Calculations on an N(Si)2 dangling-bond defect near the interfaces of Si$_3$N$_4$ with the polar faces of Al$_{0.25}$Ga$_{0.75}$N (2.7 Å into the amorphous Si3N4 from interface 1, the metal face, (0001), of Al0.25Ga0.75N against Si3N4, total charge +1, reaction: among the atoms of N-H + H on an anion, a step that breaks Al-H, N-H and N-H and forms H-H and N-H) with DFT-HSE06 (remark: one path at one site in one model; not checked against measurements) yield an E$_{IS}$ relative to isolated DB⁰ + H$_2$(g) + h⁺ at the Al$_{0.25}$Ga$_{0.75}$N VBM of -4.31 eV and a final-state energy E$_{FS}$ measured from the separated neutral dangling bond, gas-phase H$_2$ and hole at the top of the Al$_{0.25}$Ga$_{0.75}$N valence band of -4.19 eV.